Computed values

cubic BN (F-43m) doped with Si on 3.12% of the N sites (2.7×10²¹ cm⁻³), neutral dopants in a periodic supercell, lattice constants fixed at the undoped r2SCAN values, 3m site symmetry, without SOC
functional: LAK on r²SCAN geometries
remark: not checked against measurements; another form is close in energy, and other methods may prefer it
calculated band center of the lowest spin-minority impurity band in the band gap, measured from the valence band maximum: 1.94 eV
calculated minimum energy of the lowest spin-minority impurity band in the band gap, measured from the valence band maximum: 1.70 eV
calculated top of the lowest impurity band in the minority-spin channel in the band gap, measured from the valence band maximum: 2.20 eV
occupied fraction of the lowest minority-spin defect band inside the band gap: 100 %
Si weight of the lowest minority-spin impurity band in the band gap: 27 %
fraction of the lowest minority-spin in-gap impurity band localized on the neighbors of Si: 33 %

P63mc phase of GaN incorporating 2.7×10²¹ Ca atoms per cm³ in place of 6.25% of its Ga atoms, without spin-orbit coupling, periodic arrangement of neutral dopant atoms, undoped bulk r2SCAN cell dimensions
functional: HSE06 on r²SCAN geometries
remark: not checked against measurements; the valence band edge is ill-defined
calculated band center of the lowest spin-minority impurity band in the band gap, measured from the valence band maximum: 0.48 eV
calculated minimum energy of the lowest spin-minority impurity band in the band gap, measured from the valence band maximum: 0.41 eV
calculated top of the lowest impurity band in the minority-spin channel in the band gap, measured from the valence band maximum: 0.82 eV
occupied fraction of the lowest minority-spin defect band inside the band gap: 92 %
Ca weight of the lowest minority-spin impurity band in the band gap: 10 %
fraction of the lowest minority-spin in-gap impurity band localized on the neighbors of Ca: 71 %